Simulation summary

Calculations on a shorted capacitor of polar (Pca21) Hf0.5Zr0.5O2 (111) between Ir(111) electrodes (6 cation planes thick, ordered alloy, fcc Ir strained to fit the film, abrupt single-domain model, polarization counted from cubic fluorite, with 1/2 N added for each outermost cation at its top interface, polarized toward the top interface) with r2SCAN+rVV10 (remark: not checked against measurements) yield an E_z in the film (+z along the out-of-plane polarization) of 1.0 MV/cm.
With r2SCAN+rVV10, we obtain for a shorted capacitor of polar (Pca21) Hf0.5Zr0.5O2 (001) between O-ended IrO2(100) electrodes (8 cation planes thick, ordered alloy, rutile IrO2 strained to fit the film, abrupt single-domain model, polarization counted from cubic fluorite, with 1/2 O added and 1/2 H added for each outermost cation at its top interface, polarized toward the top interface) (remark: not checked against measurements; sensitive to spin) an E_z in the film (+z along the out-of-plane polarization) of 0.8 MV/cm.